Calculated properties

| Crystal | Symmetry | System | measured | Functional | Result |
|---|---|---|---|---|---|
| ordered Mg0.5Cd0.5Te | P-3m1, no. 164 | - | - | WC | DOS near EF (about ±0.4 eV) 0.185 states/eV per atom |
| Zr2MnCu | I4/mmm, no. 139 | - | - | PBEsol | DOS near EF (about ±0.4 eV) 0.815 states/eV per atom; energy relative to the P4/mmm ordering with 33% unlike pairs 25.89 meV per atom |
| PtTiNb2S8 | P3m1, no. 156 | at a pressure of 3 GPa | - | HSE06+D3(BJ) | DOS near EF (about ±0.4 eV) 0.279 states/eV per atom |
| manganese aluminum | Pm-3m, no. 221 | spin-parallel state | MnAl (τ, P4/mmm): ordered moment 1.94 μB (for Mn) | LDA | DOS near EF (about ±0.4 eV) 0.996 states/eV per atom; spin polarization around the Fermi energy -74.26 %; maximum local spin moment 1.647 Bohr magnetons |
| Sn8GePb7 | P-4, no. 81 | -2.4% equibiaxial strain in (110), other strain components zero | - | r²SCAN | DOS near EF (about ±0.4 eV) 0.146 states/eV per atom; mean in-plane normal stress in the tension-positive convention -2.229 GPa |
| Sr3Pd3Ga2Sn | Amm2, no. 38 | - | - | r2SCAN+SOC | DOS near EF (about ±0.4 eV) 0.439 states/eV per atom |
| ordered Hf0.75Ti0.25P | P3m1, no. 156 | - | - | PBEsol | DOS near EF (about ±0.4 eV) 0.302 states/eV per atom |
| Nb2WSi3C6 | P3m1 | - | - | r²SCAN | DOS near EF (about ±0.4 eV) 0.366 states/eV per atom |
| Nb2VSnSe8 | P3m1, no. 156 | - | - | TM | DOS near EF (about ±0.4 eV) 0.510 states/eV per atom; spin polarization around the Fermi energy 31.10 %; maximum local spin moment 1.292 Bohr magnetons |
| Ir4Rh2NiAl7 | C2/m | - | - | SOGGA | DOS near EF (about ±0.4 eV) 0.356 states/eV per atom |
| SnPt3Te8 | P2/m | - | - | PBEsol | DOS near EF (about ±0.4 eV) 0.382 states/eV per atom; energy per atom referenced to the P-3m1 atomic arrangement 7.201 meV per atom |
| Ta5Fe | Cmmm, no. 65 | NM calculation | - | MGGAC | DOS near EF (about ±0.4 eV) 0.854 states/eV per atom |